First-principles data

cleavage of the Si–O bond by H<sub>2</sub>SO<sub>4</sub> in water for the SiF<sub>3</sub>-OSi(OH)<sub>3</sub> cluster model of SiO<sub>2</sub>, 3 further explicit waters, etchant at 1 mol/L, its parts already together, associative path
functional: r²SCAN-D4/SMD//B3LYP-D4
remark: this method missed its lab check; the change with temperature is unreliable
log₁₀(k<sub>TST</sub>/s⁻¹) per bond (80 °C, [preassociated etchant] = 1 M): 2.5
log₁₀(k<sub>TST</sub>/s⁻¹) per bond (160 °C, [preassociated etchant] = 1 M): 2.3

hafnium zirconate [Pc, #7], Cu atom occupying a Hf lattice site (Cu<sub>Hf</sub>), polar orthorhombic phase, Hf and Zr in alternate (001) planes, charge +2, spin 3/2, about C1 symmetry, nucleus: Zr with 7 O at 2.02 to 2.27 Å, 4.8 Å from the atom with the most spin
functional: HSE06
remark: hardly checked against measurements for such a metal; a lower, rearranged state exists; the isotropic part is numerically unsure by about 3 MHz; the isotropic part lacks core polarization
isotropic ⁹¹Zr HFCC: 4.60 MHz

ZrO<sub>2</sub> with the monoclinic P21/c structure, Y acceptors on 6.25% of the cation sublattice, O-site vacancies (1.56%) providing charge compensation, clamped to the polar phase's (001) plane at +3% biaxial strain, in its own lowest orientation, one quasi-random Zr30Y2O63 cell
functional: LDA
remark: not checked against measurements
shortest edge length of the pseudo-cubic unit cell: 5.094 angstrom
intermediate pseudocubic lattice parameter: 5.183 angstrom
longest edge of the pseudocubic cell: 5.377 angstrom

Q³ α-cristobalite SiO<sub>2</sub>(101) surface (4.9 SiOH nm⁻²), band of the antisymmetric deformation of CH3 bonded to C (4 modes per cell) at the reacting site after the step O-H* + Hf(MeCp)2Me(OMe) → O-Hf(MeCp)2(OMe)* + CH4, 1.6 nm² cell
functional: PBEsol
remark: such values missed their lab check in r2SCAN+rVV10; the product may have lower forms
intensity-weighted band center in the harmonic approximation: 1416 cm⁻¹